Simulation summary

We ran PBEsol on Mg3S2Se (Cc, No. 9) and found that its mean atomic volume is 23.7 A^3/atom. When LiLa2RuO6 (C2/m) is calculated with HSE06, the theoretical band gap is 2.20 eV. When TiCoCuZn (F-43m, No. 216) is calculated with r2SCAN, the E_form is -0.21 eV atom⁻¹. When MnPt6In (P4/mmm, No. 123) is calculated with PET-OMat-S (machine-learned potential), the min. optical phonon freq. at Γ (imag. as negative) is 71.20 cm⁻¹. When Ti5Se4 (I4/m) is calculated with LDA, the density of states N(E) averaged over approximately EF ± 0.2 eV is 0.722 states/eV per atom. When CuHg2AlSe4 (Cm, No. 8) (uniaxial strain ∥ [001]: +1%) is calculated with r2SCAN, the strain energy is 0.256 meV atom⁻¹ and the uniaxial stress (tension positive) is 0.353 GPa. We ran PBEsol on Ni3N (P6322, No. 182) (uniaxial strain ∥ [11-20]: -3%) and found that its density of states N(E) averaged over approximately EF ± 0.2 eV is 0.588 states/eV per atom, its strain energy is 5.576 meV atom⁻¹ and its uniaxial stress (tension positive) is -6.137 GPa. We ran HSE06+BSE on low quartz (SiO2) and found that its Eb^exc of the direct-exciton ground state is 1.240 eV, its reflectance at 589 nm is 5.267 % and its refractive index at 589 nm is 1.596. In the lab, it shows an exciton binding energy of 0.6 eV (α-quartz, single crystal, approximate, absorption edge minus first exciton peak) and a refractive index of 1.55 (quartz, visible range). When ZrGeO4 (P4/nbm) (+1% biaxial strain in the (001) plane) is calculated with HSE06, the theoretical direct gap Eg,dir is 5.358 eV, the strain energy is 2.894 meV atom⁻¹ and the average in-plane normal stress (+ tensile, − compressive) is 4.460 GPa. We ran LDA on TiVMo2N2 (Amm2) (remark: doubtful: it includes the strain energy of another functional's geometry) and found that its E_form is -0.99 eV atom⁻¹. When TiCu3 (Pm-3m, No. 221) is calculated with HSE06 (remark: doubtful), the min. optical phonon freq. at Γ (imag. as negative) is 111.8 cm⁻¹. When RhNi7 (Fm-3m, No. 225) ((001)-plane biaxial strain: -2.4%) is calculated with PET-OMat-S (machine-learned potential), the strain energy is 11.62 meV atom⁻¹ and the average in-plane normal stress (+ tensile, − compressive) is -7.279 GPa. When Hf2AlC MAX phase (P63/mmc, No. 194) is calculated with r2SCAN, the mean atomic volume is 16.5 A^3/atom. We ran r²SCAN+D3(BJ) on SbAlCl6 (C2/m, No. 12) and found that its directionally averaged hole effective mass (harmonic mean) is 1.988 m_e. We ran r2SCAN on TaMoW4 (C2/m, No. 12) and found that its density of states N(E) averaged over approximately EF ± 0.2 eV is 0.371 states/eV per atom. We ran HSE06 on SrIr2P2 (I4/mmm) (+1.5% uniaxial strain along [110]) and found that its theoretical band gap is 0.00 eV.